Calculated properties

Calculations on the reaction AsH3(g) → AsH2* + H* (dissociative adsorption; AsH2 goes to the Ga atom and H to the As atom) at two bonded surface atoms (bare Ga and bare As) on GaAs (111)A (clean, 2x2 reconstruction) (A = 1.66 nm² per surface cell) with r2SCAN+rVV10 yield a QTAIM (Bader) charge of the reacting Ga atom at the transition state of 0.69 e and a QTAIM (Bader) charge of the reacting H atom at the transition state of 0.00 e.